According to rev-vdW-DF2, Pt₂S₂Se₆SnZr (Pm) ((1,1) superlattice) has an average electron effective mass of 0.52 m_0.
At the DFT-PBEsol level, In2Ga2P2AsSb (C2) (3 + 3 superlattice) (remark: doubtful: the gap is so narrow that the bands may be inverted) shows an average electron effective mass of 0.02 m_0.
According to GLLB-SC, Pb₂SSe₂Sn₂Te (Cm) ((1,1) superlattice) has an average electron effective mass of 0.23 m_0.
According to EV93, C₂CuN₃ (Cmcm) has an average electron effective mass of 0.48 m_0.
According to SCAN+rVV10, AsHSr (R3m) has an average electron effective mass of 0.37 m_0.
At the DFT-HSE06 level, tin oxide (SnO) (Pmn2₁) shows an average electron effective mass of 0.33 m_0.
At the DFT-PBEsol level, AsCdPSi (P4̄) ((2,2) superlattice) shows an average electron effective mass of 0.37 m_0.
According to GLLB-SC, Bi₂ClISe₂ (P3m1) ((1,1) superlattice) has an average electron effective mass of 0.41 m_0.
At the MVS level, 4H-S₂Sn (P6₃mc) shows an average electron effective mass of 0.44 m_0.
At the r2SCAN+D3(BJ) level, BaClHO (P6₃mc) shows an average electron effective mass of 0.44 m_0.
According to DFT-HSE06, zinc selenide (ZnSe) (P4₂/mnm) has an average electron effective mass of 0.14 m_0. In experiments on ZnSe (zincblende, F-43m), the electron mass is 0.14 m_e.
According to DFT-PBEsol, CdGeN₂ (I4̄2d) has an average electron effective mass of 0.12 m_0.